Simulation summary

Q: What does MACE-MPA-0 (machine-learned potential) give for MgY2Cu (Cmmm)?
A: The volume is 24.4 Å³ per atom.

Q: What does r2SCAN meta-GGA give for triclinic AuPtSr4 (P-1, no. 2)?
A: The density of states within about 0.4 eV of the Fermi level is 0.644 states/eV per atom and the highest zone-centre vibration of the computed cell is 124.2 cm⁻¹.

Task: estimate the HSE06 hybrid DFT result for tetragonal N3Ti2Y (I4/mmm, no. 139) (at a pressure of 3 GPa).
Answer: volume 11.0 Å³ per atom

Task: estimate the SCAN result for cubic platinum diantimonide (PtSb2) (Fm-3m, no. 225).
Answer: density of states within about 0.2 eV of the Fermi level 0.306 states/eV per atom

Q: What does EV93 give for SrGa2B2O7 (R32)?
A: The mean electron mass is 0.59 electron masses.

Q: What does DFT-LDA give for Hf2Ru (P4/mmm)?
A: The calculated band gap is 0.00 eV.

Q: What does DFT-LDA give for monoclinic Al2AsP (P21/m, no. 11)?
A: The lowest optical phonon at the zone centre (negative if imaginary) is 59.66 cm⁻¹.

Q: What does r2SCAN meta-GGA give for rhombohedral AsGaTe2 (R-3m, no. 166)?
A: The reflectance at 589 nm is 79.25 %, the refractive index at 589 nm is 2.604, the extinction coefficient at 589 nm is 6.099, the refractive index at 193 nm is 1.622 and the extinction coefficient at 193 nm is 1.403.